DFT-r2SCAN gives TlAgS (100) (Pnma, no. 62) an ionization energy of 3.9 eV.
r2SCAN+rVV10 predicts that the (221) face of cesium nitrate (CsNO3) (Pnma, no. 62) has an ionization energy of 5.8 eV.
DFT-r2SCAN gives the (311) surface of Ce2ZrO6 (Ccce) an ionization energy of 6.6 eV.
r2SCAN+U+rVV10 predicts that the (102) face of Cu3O2(O2) (P-1, no. 2) has an ionization energy of 6.1 eV.
r2SCAN+U+rVV10 predicts that the (20-1) face of copper metasilicate (CuSiO3) (C2/m, no. 12) has an ionization energy of 6.9 eV.
DFT-r2SCAN gives the (001) surface of CaAlCrO4 (Pnma) an ionization energy of 5.3 eV.
r2SCAN+rVV10 gives Li3BiO4 (110) (P4_2/mnm, no. 136) an ionization energy of 6.4 eV.
DFT-r2SCAN gives the (001) surface of BaZnH4 (Pnma) an ionization energy of 5.3 eV.
DFT-r2SCAN gives the (112) face of sodium peroxide (Na2O2) (I4_1/acd, no. 142) an ionization energy of 3.1 eV.
DFT-r2SCAN gives GdTa3O9 (10-2) (P2_1/m, no. 11) an ionization energy of 7.1 eV.
r2SCAN+rVV10 predicts that KHTe2O6F2 (011) (P-1, no. 2) has an ionization energy of 7.4 eV.
r2SCAN+D4 predicts that the (010) surface of AlMo3Si2ON8H3 (Cm) has an ionization energy of 4.8 eV.
DFT-r2SCAN predicts that BaTm2O4 (130) (Cmcm, no. 63) (remark: 4f levels left out) has an ionization energy of 4.1 eV.
DFT-r2SCAN gives CsIn9As8Te2 (001) (I-4m2, no. 119) an ionization energy of 1.8 eV.
DFT-r2SCAN predicts that NiAl6TiO12 (01-12) (R-3, no. 148) has an ionization energy of 7.1 eV.
DFT-r2SCAN gives Al2SiSe (110) (I-42d, no. 122) an ionization energy of 5.3 eV.
DFT-r2SCAN predicts that the (11-1) surface of PdSbO4 (P21/c) has an ionization energy of 6.8 eV.
DFT-r2SCAN gives LiCuGa2O4 (01-12) (P-3m1, no. 164) an ionization energy of 4.5 eV.
DFT-r2SCAN predicts that the (001) face of monosodium phosphate (NaH2PO4) (P2_1/c, no. 14) has an ionization energy of 7.0 eV.
r2SCAN+rVV10 predicts that the (110) surface of AgZn3Pd(PO4)3 (C2/c) has an ionization energy of 5.4 eV.
r2SCAN+rVV10 predicts that B3S3Cl3 (0001) (P6_3/m, no. 176) has an ionization energy of 7.3 eV.
DFT-r2SCAN gives Mg2NiO4 (201) (Cmmm, no. 65) (NSP calculation) an ionization energy of 6.0 eV.
DFT-r2SCAN gives CaB3N (11-1) (P2_1/c, no. 14) an ionization energy of 3.6 eV.
DFT-r2SCAN gives the (010) surface of Cu2GeO3 (Cc) an ionization energy of 5.0 eV.